DFT results

We ran DFT-r2SCAN on ordered In0.5Al1.5O3 [No. 148] and found that its lowest optical phonon at the zone centre (negative if imaginary) is 131.9 cm⁻¹, its mean lattice thermal conductivity at 300 K is 11.33 W/(m K), its lattice thermal conductivity across the c axis at 300 K is 12.77 W/(m K) and its mean lattice thermal conductivity at 300 K with a single isotope of each element is 11.34 W/(m K). When Ir6TiHfSc4 [No. 12] ((100)-plane biaxial strain: +1%) is calculated with PET-OMat-S (machine-learned potential) (remark: without LO-TO splitting), the highest zone-center phonon is 277 cm-1. We ran DFT-HSE06 on AlGa3N3As [No. 156] and found that its volume is 13.6 Å³/atom. When HgAgNaSiSeTe3 [No. 1] is calculated with HSEsol, the computed band gap is 1.05 eV. We ran DFT (LDA) on Hf2GeAs3 [No. 115] (remark: doubtful) and found that its density of states within about 0.4 eV of the Fermi level is 0.337 states/eV per atom. We ran PET-OMAD-S (machine-learned potential) on Ag2BaSe2 [No. 139] (remark: without LO-TO splitting) and found that its highest zone-center phonon is 161 cm-1. We ran DFT-r2SCAN on GaY2C [No. 166] and found that its density of states within about 0.2 eV of the Fermi level is 0.749 states/eV per atom and its mean Fermi velocity is 3.232 10⁵ m/s. When WMo2Pt [P42/mmc] is calculated with DFT-r2SCAN, the formation energy is -0.07 eV/atom. We ran PET-OMat-S (machine-learned potential) on In2Al2PSb3 [R3m] (-2% biaxial strain in the (0001) plane) and found that its lowest optical phonon at the zone centre (negative if imaginary) is 26.46 cm⁻¹. When ordered Hf0.5Zr0.5O2 [No. 119] (pressurized to 7.5 GPa) is calculated with MS-B86bl, the volume is 13.7 Å³/atom. When Hg2Cd2SeS2Te [No. 6] (+2% strain applied along the [010] axis) is calculated with Hartree-Fock, the energy relative to the unstrained cell is 2.223 meV/atom and the uniaxial stress, positive in tension is 1.129 GPa. When Cd2Zn3S3Se2 [R3m] is calculated with AM05, the formation energy is -0.61 eV/atom. When MgV2I6 [C2/m] is calculated with HISS, the largest spin moment on one atom is 2.838 μB. When Ti5AgPt4 [No. 47] is calculated with HISS, the density of states within about 0.4 eV of the Fermi level is 0.603 states/eV per atom. We ran TASK on Zn4SeS3Cl4 [No. 1] and found that its computed band gap is 3.07 eV. We ran HISS+SOC on Ca2HfZrO6 [C2/m] and found that its bulk modulus is 154 GPa.